Simulation summary

- tetragonal MgPd5P [P4/mmm, tetragonal], cadmium-for-magnesium substitution (Cd(Mg)), 1 of 4 replaced: PET-OMat-S (machine-learned potential) substitution energy 1.0 eV
- RhCuAl2 [C2/m]: DFT (PBEsol) volume 13 Å³/atom
- rhombohedral ordered Sc0.5Al0.5N [R-3m, rhombohedral], silicon-for-aluminum substitution (Si(Al)), 1 of 7 replaced: DFT (LDA) (remark: doubtful: it includes the strain energy of another functional's geometry) substitution energy 1.6 eV
- monoclinic Sc3YAl2N6 [C2, monoclinic], cadmium-for-aluminum substitution (Cd(Al)) (6-fold site), 1 of 6 replaced: DFT (r2SCAN) (remark: doubtful: the moment doesn't fit the electron count, so bands are partly filled on this k-mesh) net spin moment of the cell 0.788 μB, largest spin moment on one atom 0.141 μB
- CoNi2Si6 [I4/mmm], (100) surface, 5.7 Å film: DFT (r2SCAN) (remark: doubtful: it includes the strain energy of another functional's geometry) surface energy 1.7 J/m2
- WTiO4 [P2/c]: DFT (PBE) lattice constant a 4.741 Å, lattice constant b 5.644 Å, lattice constant c 4.894 Å, density 7.509 g/cm³, mean distance to the nearest neighbour 1.946 Å, β of the conventional cell 93.03 °
- NiFe, slab cut parallel to the (110) plane, ca. 10 Å thick, outermost iron exchanged for ruthenium: WC work function 4.8 eV
- hexagonal ScGa3C3 [P-6m2, hexagonal], (11-20) surface plane, 6.9 Å thin film: DFT (PBEsol) surface energy 0.2 J/m2
- orthorhombic ordered Zr0.5Ti0.5Si2 [Amm2, orthorhombic]: SevenNet-0 (machine-learned potential) energy of formation -0.6 eV/atom
- rhombohedral LiCo3Fe3Si3Ge [R3m, rhombohedral]: DFT (PBE) net moment 0.5 μB/atom
- monoclinic YScSi2O7 [C2, monoclinic], nitrogen-for-oxygen substitution (N(O)) (site 4 of 4), doped with 7.14% nitrogen: DFT (PBEsol) net spin moment of the cell 1 μB
- Si4GeC3 [P-43m], B substituting for Ge, 1 in 4: MACE-MPA-0 (machine-learned potential) substitution energy -2.2 eV